Simulation summary

Formula & Space group & Method & Result \\
\hline
Ru12Sc2P7 & P-6 & DFT-r2SCAN & ⟨V_Bader⟩(Sc) 10.8 Å^3; ⟨V_Bader⟩(Ru) 14.7 Å^3; ⟨V_Bader⟩(P) 13.2 Å^3 \\
Cu2KRbF8 & I-4 & DFT-r2SCAN & ⟨V_Bader⟩(Rb) 25.6 Å^3; ⟨V_Bader⟩(K) 19.3 Å^3; ⟨V_Bader⟩(Cu) 9.4 Å^3; ⟨V_Bader⟩(F) 14.3 Å^3 \\